Compound  Space group  System  Theory  Remark  Result
Al2MnTe4  Fmm2  -  PBE  -  largest spin moment on one atom 4.591 μB
V2Nb3N5  R-3m  -  PBEsol  -  density of states within about 0.2 eV of the Fermi level 0.603 states/eV per atom
MgRh  Pm-3m  with the lattice vectors of RhAl  PBE  doubtful  mean Fermi velocity 5.374 10⁵ m/s
Ir3Fe  Pm-3m  -  PET-OMat-S (machine-learned potential)  not the ground state  bulk modulus 149 GPa